Simulation summary

## Sc in hcp Ru at the symmetric tilt grain boundary with boundary plane (112̄1) and rotation axis [11̄00], one solute atom per 0.84 nm²
r²SCAN results
remark: this method missed its lab check
impurity segregation energy from substitutional solution in bulk ruthenium, energetically most favourable site (negative if bound): -0.58 eV

## Al at the coincidence interface of Ru(0001) with N-terminated TiN(111), one solute atom per 1.01 nm², matched at 16:13 surface cells, rotated by 13.9°, TiN strained by 0.3% and 0.3%
r²SCAN results
remark: not checked against measurements; an idealized interface, with no sites tried inside the TiN
impurity segregation energy from substitutional solution in bulk ruthenium, energetically most favourable site (negative if bound): -0.86 eV